DFT results

amorphous InGaZnO₄, O atom (neighbours Ga at 1.95 Å (which has 3 O), Ga at 1.96 Å (5 O), In at 2.06 Å (4 O); 2.37 Å from the defect) at an O vacancy (charge 0; the missing O was bonded to 2 In, 1 Ga and 1 Zn; nearest metals Ga at 1.4 Å, In at 2.0 Å, Zn at 2.5 Å, In at 2.7 Å and Zn at 3.2 Å)
functional: LAK on r²SCAN geometries
remark: such values missed their lab check; a learned potential made the glass
C_Q(¹⁷O): 4.76 MHz
electric-field-gradient (EFG) asymmetry η: 0.36